Computed values

An Al–N defect pair (Al_Zr–N_O) in monoclinic zirconia (charge +2, on the O site with 3 Zr at 2.05 to 2.16 Å, atom: Zr with 6 O at 2.03 to 2.25 Å and 1 N at 2.45 Å, 2.2 Å from the defect) was studied in HSE06 ΔSCF on r2SCAN geometries (remark: such values missed their lab check, which had only other elements), where its binding-energy shift of the Zr 3d photoemission peak from its position in the defect-free material equals 0.33 eV.
Within r2SCAN ΔSCF on HSE06 geometries, a Zr atom (bonded to 6 O at 1.99 to 2.20 Å; 2.4 Å from the defect's centre; 3.8 Å into the orthorhombic Hf0.5Zr0.5O2 from the interface) at an O vacancy (charge +2; 3.0 Å into the orthorhombic Hf0.5Zr0.5O2 from the interface) in a stack of orthorhombic Hf0.5Zr0.5O2(100) on amorphous SiO2 (remark: atoms' shifts narrowly missed their lab check; one small model of the interface; the alloy is an ordered stand-in) is found to have a core-level Zr 3d binding-energy shift (relative to the mean line inside the orthorhombic Hf0.5Zr0.5O2 without the defect) of 0.31 eV.
Within r2SCAN ΔSCF, substitutional C on the O site (C_O) in monoclinic ordered Hf₀.₅Zr₀.₅O₂ (Pc) (polar orthorhombic phase, Hf and Zr in alternate (001) planes, charge -2, on the O site with 2 Hf at 2.12 to 2.24 Å and 2 Zr at 2.15 to 2.26 Å, atom: Zr with 1 C at 2.10 Å and 6 O at 2.11 to 2.32 Å, 2.1 Å from the defect) (remark: such values missed their lab check, which had only other elements) is found to have a binding-energy shift of the Zr 3d photoemission peak from its position in the defect-free material of -1.63 eV, an initial-state contribution to the Zr 3d core-level shift relative to the perfect crystal of -1.22 eV and a core-hole screening component of the zirconium 3d XPS chemical shift vs. the defect-free crystal of -0.41 eV.